Simulation summary

Compound, Symmetry, Method, Result, measured
LaTaTcO₆, P1, HSE06, calculated least direct gap 2.21 eV, -
spinel MnFe2O4, Fd-3m, r2SCAN+U, calculated least direct gap 1.03 eV, -
BiGeSe₄, P3, r2SCAN+rVV10, calculated least direct gap 0.17 eV, -
TlAgSe, Pnma, r2SCAN, calculated least direct gap 0.91 eV, -
SrBr₂ (strontium bromide), P4/n, HSE06, calculated least direct gap 5.54 eV, -
Ag₂ZnSiS₄, I4̄2m, HSE06, calculated least direct gap 2.53 eV, "Ag2ZnSiS4 (monoclinic, Pc): band gap 3.28 eV (direct)"
ZnGa₂HfS₆, P1, r2SCAN+rVV10, calculated least direct gap 1.49 eV, -
CaLaThB₃N₆, P1̄, HSE06, calculated least direct gap 3.05 eV, -
Mg₆ZnFe₁₇O₃₁N, P1, HSE06, calculated least direct gap 3.07 eV, -
Ba2IrO5, Pnma, HSE06, calculated least direct gap 2.08 eV, -
GeTcO₄, I4₁md, HSE06, calculated least direct gap 2.13 eV; density 6.39 g/cm³; energy above competing phases 24 meV/atom, -
AgCu₂AsS₄, Pmn2₁, HSE06, calculated least direct gap 1.31 eV, -
TlCuCd₃Zn₇Co₂S₁₃, Cm, HSE06, calculated least direct gap 0.94 eV, -
RuO₃ (ruthenium trioxide), P2₁, r2SCAN+rVV10, calculated least direct gap 0.80 eV, -
Cs₂CuInCl₆, I4/mmm, HSEsol, calculated least direct gap 2.14 eV; density 4.02 g/cm³, -
Mn₄Al₃Si₅, C2, r2SCAN, calculated least direct gap 0.36 eV, -